Task: estimate the DFT-PBE result for AlNi6Fe (space group P4/mmm, tetragonal).
Answer: electronic density of states near the Fermi level (within about 0.2 eV) 0.787 states/eV per atom, spin polarisation of the electronic states near the Fermi level -46.20 % and maximum atom-resolved spin moment 2.861 Bohr magnetons

Q: What does r2SCAN+rVV10 give for a 2D sheet of MoTiTe4 (+2% uniaxial strain along the shortest lattice vector)?
A: The electronic density of states near the Fermi level (within about 0.2 eV) is 0.670 states/eV per atom.

Task: estimate the PBE+D3(BJ) result for Zr3LiSe6 (space group P-3m1, trigonal).
Answer: electronic density of states near the Fermi level (within about 0.2 eV) 0.288 states/eV per atom

Task: estimate the optB88-vdW result for HfPt6Si2 (space group P-6, hexagonal) (at p = 9 GPa).
Answer: electronic density of states near the Fermi level (within about 0.2 eV) 0.191 states/eV per atom

Task: estimate the DFT-r2SCAN result for hcp Ru (space group P63/mmc) (-2.4% biaxial strain in the (11-20) plane).
Answer: electronic density of states near the Fermi level (within about 0.2 eV) 0.746 states/eV per atom, mean carrier speed at the Fermi energy 6.926 10⁵ m/s, energy relative to the unstrained structure 37.42 meV/atom and mean in-plane stress σ∥ (positive = tensile) -18.62 GPa

Q: What does DFT-PBEsol give for δ-hafnium nitride (under biaxial strain of +3.6% in the (111) plane)?
A: The electronic density of states near the Fermi level (within about 0.2 eV) is 0.305 states/eV per atom, the mean carrier speed at the Fermi energy is 10.64 10⁵ m/s and the mean in-plane stress σ∥ (positive = tensile) is 15.91 GPa.

Task: estimate the PW91 result for TiGeSi (space group Fdd2, orthorhombic).
Answer: electronic density of states near the Fermi level (within about 0.2 eV) 0.345 states/eV per atom

Q: What does DFT (LDA) give for HfTiGe2Si2 (space group C2, monoclinic)?
A: The electronic density of states near the Fermi level (within about 0.2 eV) is 0.355 states/eV per atom.

Task: estimate the LAK result for PbGe3 (space group P63mc, hexagonal) (in the SnGe3 lattice).
Answer: electronic density of states near the Fermi level (within about 0.2 eV) 0.089 states/eV per atom

Q: What does DFT-r2SCAN give for δ-Al3Pd2?
A: The electronic density of states near the Fermi level (within about 0.2 eV) is 0.212 states/eV per atom.

Task: estimate the DFT (LDA) result for ordered Si0.5Ge0.5 (space group P63/mmc, hexagonal).
Answer: electronic density of states near the Fermi level (within about 0.2 eV) 0.356 states/eV per atom, VRH shear modulus G 32.35 GPa, aggregate Young's modulus Y (VRH) 86.09 GPa and E − E(Imm2) 333.0 meV/atom

Q: What does PBE+D3(BJ) give for SnAu2Ag (space group F-43m, cubic)?
A: The electronic density of states near the Fermi level (within about 0.2 eV) is 0.266 states/eV per atom and the mean carrier speed at the Fermi energy is 9.335 10⁵ m/s.

Q: What does DFT-PBEsol give for MoW2GeSi5 (space group Cm, monoclinic) (+3% (001) biaxial strain, out-of-plane dimension fixed)?
A: The electronic density of states near the Fermi level (within about 0.2 eV) is 0.138 states/eV per atom, the energy relative to the unstrained structure is 40.88 meV/atom and the mean in-plane stress σ∥ (positive = tensile) is 14.78 GPa.

Q: What does revPBE give for GeTaCSn (space group P3m1)?
A: The electronic density of states near the Fermi level (within about 0.2 eV) is 0.637 states/eV per atom.

Task: estimate the PBE+D3(BJ) result for 3R-niobium disulfide (space group R3m, rhombohedral).
Answer: electronic density of states near the Fermi level (within about 0.2 eV) 0.858 states/eV per atom and mean carrier speed at the Fermi energy 2.494 10⁵ m/s

Q: What does DFT-PBEsol give for AlBiTiScO6 (space group R3, rhombohedral) (under biaxial strain of +1.6% in the (0001) plane)?
A: The electronic density of states near the Fermi level (within about 0.2 eV) is 0.265 states/eV per atom, the spin polarisation of the electronic states near the Fermi level is 10.26 %, the maximum atom-resolved spin moment is 0.192 Bohr magnetons, the energy relative to the unstrained structure is 5.479 meV/atom and the mean in-plane stress σ∥ (positive = tensile) is 5.118 GPa.

Q: What does DFT-PBEsol give for AlWN2 (space group P3m1, trigonal) (under biaxial strain of -1.2% in the (0001) plane)?
A: The electronic density of states near the Fermi level (within about 0.2 eV) is 0.648 states/eV per atom, the mean carrier speed at the Fermi energy is 2.500 10⁵ m/s, the energy relative to the unstrained structure is 5.115 meV/atom and the mean in-plane stress σ∥ (positive = tensile) is -5.760 GPa.

Task: estimate the DFT-PBEsol result for ZnPbTe2 (space group R-3m, rhombohedral) (in the PbCdTe2 lattice) (remark: doubtful).
Answer: electronic density of states near the Fermi level (within about 0.2 eV) 0.179 states/eV per atom

Q: What does DFT-r2SCAN give for ZrTiSiGe (space group Pmmm) (+3% uniaxial strain along [001], other dimensions held)?
A: The electronic density of states near the Fermi level (within about 0.2 eV) is 0.429 states/eV per atom and the mean carrier speed at the Fermi energy is 4.055 10⁵ m/s.

Task: estimate the AM05 result for NbPb2C2Sn (space group Imm2, orthorhombic) (at p = 3 GPa).
Answer: electronic density of states near the Fermi level (within about 0.2 eV) 0.699 states/eV per atom

Q: What does DFT-PBE give for IrPdGeSi (space group Pmn21, orthorhombic)?
A: The electronic density of states near the Fermi level (within about 0.2 eV) is 0.214 states/eV per atom.

Q: What does DFT-PBEsol give for Mo7Co (space group Cmmm)?
A: The electronic density of states near the Fermi level (within about 0.2 eV) is 0.875 states/eV per atom, the spin polarisation of the electronic states near the Fermi level is -10.77 % and the maximum atom-resolved spin moment is 1.267 Bohr magnetons.

Task: estimate the DFT-PBE result for Ni2HfSi2 (space group I4/mmm, tetragonal).
Answer: electronic density of states near the Fermi level (within about 0.2 eV) 0.524 states/eV per atom, Drude plasma energy ħω_p averaged over directions 5.295 eV, basal-plane Drude plasma energy ħω_p 4.639 eV, intraband plasma frequency ωp (E ∥ c) 6.408 eV, ⟨ρλ⟩ (orientational average) 9.901 10⁻¹⁶ Ω m² and product of resistivity and electron mean free path in the ab plane 11.92 10⁻¹⁶ Ω m²

Task: estimate the DFT (LDA) result for AlB3N2P2 (space group P3m1, trigonal).
Answer: electronic density of states near the Fermi level (within about 0.2 eV) 0.163 states/eV per atom